Simulation summary

[GGA-PBEsol] TiMnO₄ [No. 14], biaxially strained by +1% in the (001) plane: computed band-gap energy = 0.5 eV